Simulation summary

α-GeSe, Si_Se by HSE -> shortest Si–Se bond length, q = +2 2.38 angstrom, off-centre displacement of the Si atom at charge +2 1.12 angstrom
orthorhombic AsGeSe (Pnna), Si_i by HSE -> shortest Si–Se bond length, q = -2 2.17 angstrom